Formula	Case	Functional	Remark	(+1/0) charge transition level above the VBM of amorphous In3GaZn2O8 [eV]
an O vacancy near the interface of amorphous HfO2 on amorphous In3GaZn2O8	0.5 Å into the amorphous In3GaZn2O8 from interface 1	hybrid DFT (HSE06)	one site in one model; a metastable level; this method missed its lab check	1.15